Task: estimate the PET-OMat-S (machine-learned potential) result for monoclinic V3CrO8 (space group C2/m) ((100)-plane biaxial strain: -1.5%).
Answer: strain-induced change in total energy 3.122 meV/atom and ⟨σ∥⟩ (tension positive) -3.783 GPa

Task: estimate the SevenNet-l3i5 (machine-learned potential) result for delta-WN (space group P-6m2) ((0001)-plane biaxial strain: -1.6%).
Answer: strain-induced change in total energy 10.64 meV/atom and ⟨σ∥⟩ (tension positive) -10.43 GPa